Simulation summary

Task: estimate the DFT-HSE06 result for Cd$_{3}$HgMgO$_{5}$ (P1, #1) (remark: doubtful: the cell and its end members may not have kept one structure).
Answer: formation energy referenced to the I$\bar{4}$ phases of MgCd$_{4}$O$_{5}$ and MgHg$_{4}$O$_{5}$ -3.854 meV per atom

Task: estimate the DFT-HSE06 result for CdHg$_{3}$MgO$_{5}$ (P1, #1) (remark: doubtful: it includes the strain energy of another functional's geometry).
Answer: formation energy referenced to the I$\bar{4}$ phases of MgCd$_{4}$O$_{5}$ and MgHg$_{4}$O$_{5}$ 1.604 meV per atom